Calculated properties

Cs2AgYF6 (Fm-3m) was studied in LDA, where its calculated widest gap near the Fermi level equals 2.992 eV and its calculated gap between filled and empty levels equals 2.992 eV.

Within BLYP, an O-on-S substitution (site 4 of 4) in Cu6Hg3As4S12 (R3) (1 out of 12) (remark: doubtful: it includes the strain energy of another functional's geometry) is found to have a substitution energy of -0.75 eV.